Simulation summary

According to TASK, a near-interfacial C_i defect in the SiO<sub>2</sub>-on-4H-SiC(1-100) structure (3.9 Å into the 4H-SiC from interface 1, bonded to 1 C + 2 Si at charge +2, bonded to 1 C + 3 Si at charge -2) (remark: one site in one model; the same calculation in HSE06 missed its lab check) has a transition level above valence band of 4H-SiC (+2/+1) of 0.64 eV, a transition level above valence band of 4H-SiC (+1/0) of 1.23 eV, a transition level above valence band of 4H-SiC (0/-1) of 2.10 eV and a transition level above valence band of 4H-SiC (-1/-2) of 2.57 eV.